According to RPBE on rescaled rev-vdW-DF2 geometries, Si-terminated C49-TiSi2(021) slab with O in a subsurface interstitial position (axes a < c < b, the most weakly bound atom of an adsorbed layer of 9.8 O atoms/nm² (8 per cell), with the others left on the surface, most stable site 2.37 to 4.73 Å deep) (remark: the same calculation in rev-vdW-DF2 missed its lab check on pure metals; the real surface would probably be partly covered by its own adatoms; the layer reconstructs the surface, and other reconstructions may be lower; a whole plane shifted sideways, so it may depend on the slab's size) has an energy relative to adsorbed O of 2.36 eV.
At the r2SCAN+rVV10 on rescaled rev-vdW-DF2 geometries level, subsurface O_i in Rh(100) (O coverage 5.2 atoms/nm² (3 per cell), most weakly bound atom at its most stable subsurface site within 2.15 Å of the surface, the rest staying adsorbed) (remark: the same calculation in rev-vdW-DF2 missed its lab check on pure metals) shows an energy relative to adsorbed O of 1.34 eV.
At the BEEF-vdW on rescaled rev-vdW-DF2 geometries level, subsurface interstitial O under the Ru(10-11) surface (the most weakly bound atom of an adsorbed layer of 15.1 O atoms/nm² (10 per cell), with the others left on the surface, most stable site up to 2.15 Å deep) (remark: the same calculation in rev-vdW-DF2 missed its lab check on pure metals) shows an energy relative to adsorbed O of 1.00 eV.
According to RPBE on rescaled rev-vdW-DF2 geometries, atomic oxygen occupying a subsurface interstice of silicon/titanium-terminated TiSi(210) (axes b < c < a, the most weakly bound atom of an adsorbed layer of 10.3 O atoms/nm² (10 per cell), with the others left on the surface, most stable site 2.15 to 4.3 Å deep) (remark: the same calculation in rev-vdW-DF2 missed its lab check on pure metals) has an energy relative to adsorbed O of 2.02 eV.
At the BEEF-vdW on rescaled rev-vdW-DF2 geometries level, subsurface interstitial O under the Si-terminated tetragonal MoSi2(112) surface (the most weakly bound atom of an adsorbed layer of 9.7 O atoms/nm² (8 per cell), with the others left on the surface, most stable site 2.15 to 4.3 Å deep) (remark: the same calculation in rev-vdW-DF2 missed its lab check on pure metals; the layer reconstructs the surface, and other reconstructions may be lower; reference state: metastable, as a structure with another adatom moved lies lower) shows an energy relative to adsorbed O of 3.83 eV.
According to RPBE on rescaled rev-vdW-DF2 geometries, subsurface interstitial O under the ferromagnetic Ni(111) surface (the most weakly bound atom of an adsorbed layer of 4.2 O atoms/nm² (2 per cell), with the others left on the surface, most stable site up to 2.15 Å deep) (remark: the same calculation in rev-vdW-DF2 missed its lab check on pure metals) has an energy relative to adsorbed O of 2.52 eV.